DFT results

| Formula | System | Method | Remark | Result |
|---|---|---|---|---|
| freestanding (111)-oriented film of R3-phase HfO2 (5 cation layers thick) | 5.1 × 5.1 × 5.1 Å cell setting, extra F⁻ on the positive side and F in place of O on the negative side, 1 each per 44 Å² cell | r²SCAN+rVV10 | not checked against measurements; it may have no barrier to the lower form; only metastable | surface energy (mean of both faces, relative to the crystal and free HF and H2O at 0 K) 0.80 J/m²; energy relative to the bulk monoclinic (P21/c) phase and free HF and H2O at 0 K 408.5 meV per cation; energy above the lowest structure found for this film 32 meV per cation; vacuum level at the polarization's positive face minus that at its negative face 0.55 eV |
| a free-standing (010) film of 6 cation layers cut from antipolar orthorhombic (Pbca) ZrO2 | indexed on a 10.1 × 5.3 × 5.1 Å cell, at -3% biaxial strain, bare | PBEsol on r²SCAN+rVV10 geometries | not checked against measurements | surface energy (mean of both faces, relative to the equally strained crystal) 1.74 J/m²; energy relative to the bulk monoclinic (P21/c) phase without strain 535.3 meV per cation; energy of the equally strained crystal that it was cut from relative to the bulk monoclinic (P21/c) phase without strain 98.5 meV per cation; magnitude of the difference between its faces' vacuum levels 0.00 eV |
| free-standing (101) slab of tetragonal (P42/nmc) Hf0.5Zr0.5O2 with 5 cation layers | indexed on a 3.6 × 3.6 × 5.2 Å cell, Hf and Zr in alternate planes, with 1 × (3 O replaced by 2 N) on each face per 45 Å² cell | r²SCAN+rVV10 | not checked against measurements; it may have no barrier to the lower form; only metastable | surface energy (mean of both faces, relative to the crystal and free NH3 and H2O at 0 K) 3.38 J/m²; energy relative to the bulk monoclinic (P21/c) phase and free NH3 and H2O at 0 K 1047.4 meV per cation; energy change from the bare film (per 3 O replaced by 2 N, taking up NH3 and giving off H2O, negative if favorable) 5.283 eV; energy above the lowest structure found for this film 35 meV per cation; magnitude of the difference between its faces' vacuum levels 0.35 eV; change in ionisation energy from the bare film (from the bulk band edge, mean of both faces) 0.03 eV |